Computed values

trigonal LiAcBe$_2$H$_8$ (space group P$\bar{3}$, #147) / r2SCAN / formation energy relative to the convex hull: 13 meV per atom / cohesive energy per atom: 3.00 eV atom⁻¹ / mass density: 3.44 g/cc / E$_{form}$ (SOC): -0.382 eV atom⁻¹